Calculated properties

NiAl (R-3m, No. 166) by HSE06 → density of states within about 0.2 eV of the Fermi level 0.249 states/eV per atom, mean Fermi velocity 9.794 10⁵ m/s
TaNb2MoS8 (P-6m2, No. 187) by r²SCAN+D3(BJ) → energy of formation -1.20 eV per atom
CsMg4SbAs2 (P4/mmm, No. 123), (100) in-plane biaxial strain of +2%, no out-of-plane cell relaxation by DSH → calculated smallest direct gap 1.771 eV
Zn4S2SeTe (C2, No. 5) by Stillinger-Weber (force field) → volume 22.8 Å³ per atom